Computed values

Ti2LaKO6 (I-42m), (100) facet, 8.2 Å thick layer; DFT-LDA (remark: doubtful: it includes the strain energy of another functional's geometry); surface energy σ: 1.3 J m-2
C40 niobium disilicide (P6222), Ta(Nb), 16.7% Ta-doped; SCAN; DOS near EF (about ±0.4 eV): 0.302 states/eV per atom
TaMo3S6Te2 (P-6m2), Sb substituting for Te, 1 in 6; PET-OMAD-S (machine-learned potential) (remark: doubtful: it includes the strain energy of another functional's geometry); substitutional energy: 0.4 eV
Ca2SeTe (R3m), (11-20) facet, 4.7 Å thick layer; HSE06@PBE; electron affinity χ: 2.6 eV
PbGe (F-43m), Sb(Ge), 1 out of 16; rev-vdW-DF2; substitutional energy: -0.1 eV
ZrTiCS (R3m), (11-20) surface, 5.0 Å film; DFT (PBE); vacuum work function: 3.6 eV
Ga6N3P2As (P3m1), Mg(Ga) (site 1 of 6), 16.7% Mg-doped; PBEsol+D3(BJ); DOS near EF (about ±0.4 eV): 0.154 states/eV per atom
Al4YLa3O12 (Im-3m); DFT (PBE) (remark: doubtful); hole effective mass mh* harmonically averaged over directions: 0.861 m_e
AlScBr4Cl2 (P-1); DFT (PBE) (remark: doubtful); effective mass of electrons: 1.10 m_e
AlSc2N3 (I4/mmm), (001) facet, 13.1 Å thick layer; r2SCAN meta-GGA (remark: doubtful: it includes the strain energy of another functional's geometry); surface energy σ: 1.1 J m-2
hexagonal gallium phosphide, (11-20) facet, 5.8 Å thick layer; PBEsol+D3(BJ); surface energy σ: 1.1 J m-2 [expt.: GaP (F-43m): surface energy = 1.5 J/m² (single crystal, (110) face, indentation bend fracture)]
Ga2SeS (P-6m2), Ge(Ga) (next to 1 Ga and 3 Se), 1 out of 16; PET-OMat-S+D3(BJ) (machine-learned potential); substitutional energy: 1.0 eV
HfSSe (P3m1), atomically thin sheet, 1-layer-thick film; PBE0@PBE; calculated VBM–CBM gap: 2.2 eV
SrGeTeS6 (P312); DFT (PBE); mean atomic volume: 26 Å3/atom
wurtzite indium arsenide, (11-20) facet, 12.9 Å thick layer; DFT (PBEsol); IP: 5.0 eV [expt.: InAs (F-43m): ionisation energy = 5.31 eV (photothreshold)]
Pb2Si3Ge (P-6m2); DFT (PBE); mean atomic volume: 28 Å3/atom
W2Nb2S3Se5 (P3m1), Cl(Se) (site 3 of 5), 6.67% Cl-doped; PBE+D3(BJ); cell length a: 3.289 Å; c: 24.91 Å; average bond length at the dopant site (3 nearest neighbors): 2.513 Å; relative variation of the volume per atom: -0.360 %
AlGa2As3 (P3m1), (11-20) facet, 4.0 Å thick layer; DFT (PBEsol); surface energy σ: 0.6 J m-2
cubic cesium cadmium chloride; DFT-LDA; polycrystalline longitudinal sound velocity: 3.958 km/s; vt (polycrystal): 2.071 km/s; ΘD (elastic): 231.0 K
4H diamond (carbon), (0001) facet, 8.3 Å layer with hydrogen surface passivation; PW91; calculated minimum vertical band gap: 2.635 eV [expt.: bulk C (diamond, Fd-3m): smallest direct gap = 7.3 eV (298 K)]
zinc-blende AlP (F-43m), Cd substituting for Al, 1 in 16; PET-MAD-S 1.6 (machine-learned potential); substitutional energy: 1.7 eV
KNaMg2F6 (P4/mmm), Rb substituting for K, 1 in 4; DFT (PBEsol); substitutional energy: 0.2 eV
Hg3Cd2MgO6 (Cm); SevenNet-l3i5 (machine-learned potential); enthalpy of formation: -0.8 eV per atom
L21 SnMnNi2, (110) facet, 8.4 Å thick layer; DFT (PBE) (remark: doubtful: it includes the strain energy of another functional's geometry); surface energy σ: 1.3 J m-2
Mo2S2SeTe (P3m1), S(Se) (q = 0), 24-atom host supercell, chemical potentials taken from the elemental phases; DFT (PBEsol) (remark: doubtful: it includes the strain energy of another functional's geometry); E_f: -0.3 eV
MgCaGe (F-43m), (110) facet, 4.8 Å thick layer; r2SCAN meta-GGA; electron affinity χ: 2.5 eV
MoTiN2 (P-3m1), (10-10) facet, 9.8 Å thick layer; r²SCAN+SOC; DOS near EF (about ±0.2 eV): 0.412 states/eV per atom
NbTiGe2 (Cmmm); MACE-MPA-0 (machine-learned potential); enthalpy of formation: -0.3 eV per atom
6R-calcium disilicide, Sr(Ca), 1 out of 8; PBE+D3(BJ); DOS near EF (about ±0.4 eV): 0.182 states/eV per atom
NbMoAs2 (P-3m1), (10-10) facet, 5.8 Å thick layer; r²SCAN+SOC; vacuum work function: 4.6 eV
NbZrSrBaO6 (F-43m); LAK (remark: doubtful); DOS near EF (about ±0.4 eV): 0.206 states/eV per atom
B1 hafnium carbide, (001) facet, 11.5 Å thick layer; DFT (PBEsol); vacuum work function: 4.3 eV [expt.: HfC (Fm-3m): work function = 3.4 eV]